Simulation summary

MoRuGe₄ (space group P2₁/m) / r2SCAN meta-GGA / calculated band-gap energy: 0.00 eV
Sc6As2PSb3 (space group C2/m) / r2SCAN meta-GGA / calculated band-gap energy: 0.00 eV
Zr₃N (space group R3̄c) / r2SCAN meta-GGA / calculated band-gap energy: 0.00 eV
AcAt₃, (0001) film, thickness ≈ 12 Å, Cl substituted for the outermost At / r2SCAN meta-GGA / calculated band-gap energy: 2.50 eV
PtB(112̄0) surface (space group P3̄m1), 9.2 Å thick film / HISS+SOC / calculated band-gap energy: 0.00 eV
Rb2BaCd2Se2S2 (space group Cm) / HSE06 hybrid DFT / calculated band-gap energy: 2.41 eV
LiSbF6 (space group R-3) / HISS+SOC / calculated band-gap energy: 9.03 eV
GeSi₃(001) surface (space group Pmmn), hydrogen-terminated film, 16.4 Å thick / HSE06 hybrid DFT / calculated band-gap energy: 1.47 eV
SmCu₂In (space group Fm3̄m) / r2SCAN meta-GGA (remark: not the ground state) / calculated band-gap energy: 0.00 eV
Hf2Ru (space group P4/mmm), (101) surface, 12.3 Å film / HSEsol / calculated band-gap energy: 0.00 eV
fcc Co(111) surface, 6.0 Å thick film / TM / calculated band-gap energy: 0.00 eV [lab value: bulk Co (A1, Fm-3m): band gap = 0 eV (metallic, no gap)]
NiAgCu2 (space group I4/mmm) / HISS / calculated band-gap energy: 0.00 eV
Sc₄Ir₂Si(101̄1) surface (space group R3̄m), 15.4 Å thick film / HSE06 hybrid DFT / calculated band-gap energy: 0.00 eV
Cs₄Se₂TeS₃ (space group P1) / HSEsol / calculated band-gap energy: 1.75 eV
PtGeS (space group Pca21), (100) surface, 11.7 Å film / r2SCAN meta-GGA (remark: doubtful: the gap is so narrow that the bands may be crossed or inverted) / calculated band-gap energy: 0.14 eV
La₂PdIn₂(010) surface (space group C2/m), 6.0 Å thick film / r2SCAN+SOC / calculated band-gap energy: 0.00 eV